According to MS2, Mo4MgCa3O16 (C2) (remark: doubtful: it includes the strain energy of another functional's geometry) has an energy of mixing from MgMoO4 and CaMoO4 in the P2/c structure of 36.96 meV/atom.

According to r2SCAN, Mo4Mg3CaO16 (C2) has an energy of mixing from MgMoO4 and CaMoO4 in the P2/c structure of 28.45 meV/atom.